DFT results

r2SCAN molecular dynamics predicts that the recoil ejection of SiBr from the surface of H-capped Si(111) (one H per first-layer Si) functionalized with 7.8 Br per nm² by displacement of H (SiBr group with 3 Si–Si bonds to the solid and its Si at 2.23 Å below the outermost atom, launched as a whole with 16.16 eV along the outward normal, 1.15 nm² surface cell, T = 0 K, single trajectory) has a SiBr center-of-mass kinetic energy along the surface normal at 81.03 fs of 7.29 eV, a SiBr center-of-mass kinetic energy along the surface normal at 95.47 fs of 6.84 eV and a SiBr center-of-mass kinetic energy along the surface normal at 110.36 fs of 6.58 eV.